DFT results

Formula  Symmetry  System  Method  Remark  Isotropic ¹¹B hyperfine coupling a [MHz]  Axial ¹¹B hyperfine coupling b (A∥ = a + 2b) [MHz]  Quadrupole coupling eQVzz/h of ¹¹B [MHz]  Net spin on the atom (in its Voronoi cell) [electrons]
cubic BN  -  B-site vanadium, charge -1, spin 3/2, about C3v symmetry, nucleus: B with 4 N at 1.51 to 1.59 Å, 2.6 Å from the atom with the most spin, mean of 6 alike  DD-PBE0 on HSE06 geometries  -  5.20  1.05  -0.50  0.018
3C-SiC  F-43m  B on C's site next to B on Si's site, 3C polytype, charge +1, spin 1/2, about Cs symmetry, nucleus: B with 3 C at 1.64 Å, part of the defect, 2.51 Å from the atom with the most spin  DD-PBE0 on HSE06 geometries  probably depends on the cell's size  -1.97  -0.47  3.80  0.003